Computed values

- Th3Pd3Sb4 in #220: DFT-HSE06 calculated energy gap 1.15 eV